Simulation summary

With BSE on r2SCAN, we obtain for BaY$_{2}$(O$_{2}$)F$_{6}$ (C2/m, monoclinic) a linear dichroism of the O K edge of 17.32 Mb and a depth of the O K edge's first peak under the conduction band by the Bethe-Salpeter equation of 5.1 eV. With BSE on r2SCAN, we obtain for ordered Ba$_{0.25}$Sr$_{0.75}$TiO$_{3}$ (P4/mmm, tetragonal) a linear dichroism of the O K edge of 1.31 Mb and a depth of the O K edge's first peak under the conduction band by the Bethe-Salpeter equation of 0.2 eV. Calculations on Ga2OSe2 (Cmc21) with BSE on r2SCAN yield a linear dichroism of the O K edge of 3.35 Mb and a depth of the O K edge's first peak under the conduction band by the Bethe-Salpeter equation of -0.2 eV. Calculations on AlWO$_{4}$ (C2/m, monoclinic) with BSE on r2SCAN yield a linear dichroism of the O K edge of 3.13 Mb and a depth of the O K edge's first peak under the conduction band by the Bethe-Salpeter equation of 1.1 eV.